First-principles data

r2SCAN-D4//ωB97X-D3(BJ) predicts that dissociative electron capture by gaseous BiCl₃ to give BiCl₂ + Cl⁻ (remark: not checked against measurements) has a thermodynamic energy threshold E_thr at 0 K of -0.44 eV.